Simulation summary

* substrate-free HfO2 film with a thickness of 2 cation layers, cut parallel to the (111) plane of the polar Pca21 crystal, polar axis c, with 4 H2O taken up on each face per 45 Å² cell: r2SCAN+rVV10 (remark: not checked against measurements) total energy of the corresponding bulk phase relative to the bulk m-phase (P21/c) 44.8 meV per cation
* free-standing (001) slab of monoclinic (P21/c) Hf0.5Zr0.5O2 with 6 cation layers, Hf and Zr in alternate planes, in-plane lattice relaxed, with areas as cut, bare: PBEsol on r2SCAN+rVV10 geometries (remark: not checked against measurements) total energy of the corresponding bulk phase relative to the bulk m-phase (P21/c) 0.1 meV per cation
* substrate-free ZrO2 film with a thickness of 7 cation layers, cut parallel to the (011) plane of the polar Pca21 crystal, polar axis c, bare: r2SCAN on r2SCAN+rVV10 geometries (remark: not checked against measurements) total energy of the corresponding bulk phase relative to the bulk m-phase (P21/c) 50.0 meV per cation